Computed values

PET-OMat-S (machine-learned potential) predicts that Hf<sub>3</sub>Zr<sub>3</sub>Al<sub>2</sub>C<sub>2</sub> [Cm, No. 8] has a transverse acoustic velocity v<sub>T</sub> in polycrystalline form of 3.133 km/s and a Debye characteristic temperature from elastic data of 396.9 K.